CaPt2B2C (I4/mmm, #139), using the SrPt2B2C cell parameters | DFT (r2SCAN) | mean distance to the nearest neighbour: 1.955 Å | mean distance from the Ca site to its 4 nearest neighbours: 2.766 Å
CaAl2P2 (R-3m, #166), using the CaAl2As2 cell parameters | DFT (r2SCAN) | mean distance to the nearest neighbour: 2.602 Å | mean distance from the P site to its 3 nearest neighbours: 2.500 Å
Tl2HSBr (P4mm, #99), using the Tl2HSI cell parameters | DFT (r2SCAN) | mean distance to the nearest neighbour: 2.481 Å | mean distance from the Br site to its 18 nearest neighbours: 4.001 Å
Cs2Ga2As2O (C2/m, #12), [100]–[010] shear strain: +6.75% | hybrid DFT (HSE06) | mean distance to the nearest neighbour: 2.426 Å | shortest distance from Ga to its first shell of neighbours: 1.872 Å | longest distance from Ga to its first shell of neighbours: 1.872 Å
MgBe2Se3 (Cc), on the lattice of MgBe2S3 | DFT (r2SCAN) | mean distance to the nearest neighbour: 2.173 Å | mean distance from the Se site to its first shell of neighbours: 2.170 Å
NiAgTe (P4/nmm, #129), using the NiCuTe cell parameters | DFT (r2SCAN) | mean distance to the nearest neighbour: 2.555 Å | mean distance from the Ag site to its 10 nearest neighbours: 2.779 Å
Ti2V3CN4 (P-6m2, #187), using the Ti2Nb3CN4 cell parameters | DFT (PBEsol) | mean distance to the nearest neighbour: 2.159 Å | mean distance from the V site to its 6 nearest neighbours: 2.159 Å
KLaTi2O6 (Imm2, #44), using the KLaSn2O6 cell parameters | hybrid DFT (HSE06) | mean distance to the nearest neighbour: 1.998 Å | mean distance from the Ti site to its 6 nearest neighbours: 2.037 Å
In3Al2P3Sb2 (R3m, #160), [11-20]–[0001] shear strain: +1.5% | DFT (r2SCAN) | mean distance to the nearest neighbour: 2.537 Å | shortest distance from Sb to its first shell of neighbours: 2.625 Å | longest distance from Sb to its first shell of neighbours: 2.815 Å
Ti2ZnGa3 (R-3m, #166), using the Zr2ZnGa3 cell parameters | DFT (r2SCAN) | mean distance to the nearest neighbour: 2.750 Å | mean distance from the Ti site to its 16 nearest neighbours: 3.098 Å
Ca3PBr3 (Pm-3m), on the lattice of Ca3AsBr3 | DFT (r2SCAN) | mean distance to the nearest neighbour: 2.964 Å | mean distance from the P site to its 6 nearest neighbours: 2.964 Å
ScTi3N4 (Pm-3m), on the lattice of ScHf3N4 | DFT (PBEsol) | mean distance to the nearest neighbour: 2.244 Å | mean distance from the Ti site to its 6 nearest neighbours: 2.244 Å
Si (Ia-3, #206), under uniaxial strain of +3% in the [001] direction, other dimensions fixed | DFT (r2SCAN) | mean distance to the nearest neighbour: 2.325 Å | shortest distance from Si to its first shell of neighbours: 2.325 Å | longest distance from Si to its first shell of neighbours: 2.436 Å
BiTeO (I4/mmm), on the lattice of BiSeO | DFT (r2SCAN) | mean distance to the nearest neighbour: 2.425 Å | mean distance from the Te site to its first shell of neighbours: 2.611 Å
CsRbLi2Se2 (P4mm), on the lattice of CsRbLi2S2 | DFT (r2SCAN) | mean distance to the nearest neighbour: 2.856 Å | mean distance from the Se site to its 4 nearest neighbours: 2.582 Å
AlSi2HS (P3m1, #156), using the GaSi2HS cell parameters | r2SCAN+rVV10 | mean distance to the nearest neighbour: 2.000 Å | mean distance from the Al site to its 4 nearest neighbours: 2.373 Å
InRh2Si (P4/mmm, #123), using the MgRh2Si cell parameters | DFT (r2SCAN) | mean distance to the nearest neighbour: 2.544 Å | mean distance from the In site to its 14 nearest neighbours: 2.872 Å
SrCdOSe (P63mc, #186), using the BaCdOSe cell parameters | DFT (r2SCAN) | mean distance to the nearest neighbour: 2.393 Å | mean distance from the Sr site to its 3 nearest neighbours: 2.560 Å
Li2TiCl6 (R-3, #148), using the Li2HfCl6 cell parameters | HSE06+D3 | mean distance to the nearest neighbour: 2.395 Å | mean distance from the Ti site to its 6 nearest neighbours: 2.344 Å
SrMgInZn (R3m, #160), using the SrMgAgZn cell parameters | DFT (r2SCAN) | mean distance to the nearest neighbour: 2.917 Å | mean distance from the In site to its 10 nearest neighbours: 3.129 Å
LuZrGe (P4/nmm, #129), using the ScZrGe cell parameters | DFT (r2SCAN) | mean distance to the nearest neighbour: 2.863 Å | mean distance from the Lu site to its 5 nearest neighbours: 2.920 Å
ZnPbF6 (R-3, #148), under uniaxial strain of +3% in the [1-100] direction, other dimensions fixed | hybrid DFT (HSE06) | mean distance to the nearest neighbour: 2.037 Å | shortest distance from Pb to its first shell of neighbours: 2.063 Å | longest distance from Pb to its first shell of neighbours: 2.066 Å
CuAg2Al (I4/mmm, #139), using the CuAg2In cell parameters | DFT (r2SCAN) | mean distance to the nearest neighbour: 2.852 Å | mean distance from the Al site to its 12 nearest neighbours: 2.880 Å
Fe2AlSi (P4/mmm, #123), -3.6% biaxial strain in (100), no Poisson relaxation | DFT (r2SCAN) | mean distance to the nearest neighbour: 2.333 Å | shortest distance from Al to its first shell of neighbours: 2.392 Å | longest distance from Al to its first shell of neighbours: 2.777 Å
In3Al2As4Sb (R3m, #160), using the Ga3Al2As4Sb cell parameters | DFT (r2SCAN) | mean distance to the nearest neighbour: 2.459 Å | mean distance from the In site to its 4 nearest neighbours: 2.559 Å
CdBi4Sb4Se (R3m, #160), using the CdIn4Sb4Se cell parameters | DFT (r2SCAN) | mean distance to the nearest neighbour: 2.916 Å | mean distance from the Bi site to its 4 nearest neighbours: 2.944 Å
Ge2Si (I-4m2, #119), [001]–[110] shear strain: +3% | DFT (r2SCAN) | mean distance to the nearest neighbour: 2.399 Å | shortest distance from Si to its first shell of neighbours: 2.392 Å | longest distance from Si to its first shell of neighbours: 2.421 Å
Lu2CrO6 (I-42m, #121), [110]–[001] shear strain: +3% | DFT (r2SCAN) | mean distance to the nearest neighbour: 1.895 Å | shortest distance from Lu to its first shell of neighbours: 2.216 Å | longest distance from Lu to its first shell of neighbours: 2.261 Å
TiVN (P4/mmm), on the lattice of TiTaN | DFT (r2SCAN) | mean distance to the nearest neighbour: 2.117 Å | mean distance from the V site to its 2 nearest neighbours: 2.202 Å
HfGeO4 (I41/amd, #141), using the HfSiO4 cell parameters | DFT (r2SCAN) | mean distance to the nearest neighbour: 1.763 Å | mean distance from the Ge site to its 4 nearest neighbours: 1.702 Å
ScCu2 (P6/mmm, #191), using the ScZn2 cell parameters | DFT (r2SCAN) | mean distance to the nearest neighbour: 2.643 Å | mean distance from the Cu site to its 3 nearest neighbours: 2.487 Å
ScAl3N4 (P3m1), -3% biaxial strain in the (0001) plane, other dimensions held | DFT (r2SCAN) | mean distance to the nearest neighbour: 1.883 Å | shortest distance from N to its first shell of neighbours: 1.857 Å | longest distance from N to its first shell of neighbours: 2.126 Å